According to DFT (LDA), layered hexagonal (held flat) Al0.67Sc0.33N with Y on 16.7% of the cation sites (clamped to the wurtzite phase's (0001) plane at 0% biaxial strain, one quasi-random Al24Sc16Y8N48 cell) (remark: not checked against measurements) has an energy relative to the wurtzite film of 123.9 meV per formula unit.